Computed values

At the PET-OMat-S+D3(BJ) (machine-learned potential) level, Al16P10SiAs5 (P1) (close pair) shows a pair interaction energy (negative = attractive) of 0.261 eV.
According to HSE06 hybrid DFT, a (100) film of MgZrSb (about 11 Å thick (on the ordered crystal's own axes), with Zn for the outermost Mg) has a theoretical bandgap of 0.00 eV.
According to HISS, the (100) surface of PtNi6Zn2 (C2/m) (11.3 Å film) (remark: doubtful) has a workfunction of 4.05 eV.
At the r2SCAN meta-GGA level, a mercury-on-aluminum substitution in hexagonal Ni5Al (P-62m) (1 in 6) (remark: doubtful) shows a net spin magnetisation per cell of 14.52 μB.
According to r2SCAN meta-GGA, a manganese-on-nickel substitution (next to 1 Cr and 11 Ni) in tetragonal CrNi8 (I4/mmm) (1 in 24) has a DOS near EF (about ±0.4 eV) of 1.178 states/eV per atom, a spin polarisation in the vicinity of the Fermi level of -15.03 %, a net spin magnetisation per cell of 24.08 μB and a largest single-site spin moment (m_max) of 3.514 μB.
According to r2SCAN meta-GGA, a hafnium-on-vanadium substitution (site 1 of 2) in monoclinic SrNb2V2O11 (Cm) (1 in 4) has a theoretical electronic gap between occupied and empty levels of 1.161 eV.
At the DFT (PBEsol) level, a tin-on-lead substitution in tetragonal Yb2Au2Pb (P4/mbm) (1 in 6) (remark: doubtful: the average over energy may be far from the value at the Fermi level itself, and can even change the other way) shows a DOS near EF (about ±0.4 eV) of 4.656 states/eV per atom.
At the HSE06 hybrid DFT level, neutral antisite yttrium on the lanthanum sublattice (next to 8 La and 4 Y) in tetragonal MgLa2Y (P4mm) (32-atom cell) shows a DOS near EF (about ±0.4 eV) of 1.072 states/eV per atom.
According to HSE06 hybrid DFT, hexagonal barium oxide (BaO) (P63/mmc) has a theoretical Eg (direct) of 3.510 eV. Experiment gives BaO (NaCl type, Fm-3m) a smallest direct gap of 3.98 eV (single crystal, 2 K, direct gap at X point).
At the PBEsol+SOC level, the (10-10) surface of trigonal TaWCo4 (P-3m1) (4.0 Å film) shows a workfunction of 4.36 eV.
According to DFT (PBEsol), monoclinic Mg3Zn2CdS3Se3 (Cm) has an orientationally averaged effective hole mass (harmonic average) of 0.434 m₀ and a mixing energy relative to MgZnSSe and MgCdSSe in the Cm structure of 5.921 meV/atom.
At the r²SCAN+SOC level, the (110) surface of tetragonal PtAg3Zn4 (P4/mmm) (10.2 Å film) (remark: doubtful) shows a DOS near EF (about ±0.2 eV) of 0.353 states/eV per atom.